Computed values

BrC12Ca3F (space group P3m1) | r²SCAN+rVV10 | total magnetic moment per atom 0.0 μB/atom
Ac3CsSb2Te2 (space group R-3m) | r²SCAN+rVV10 | total magnetic moment per atom 0.0 μB/atom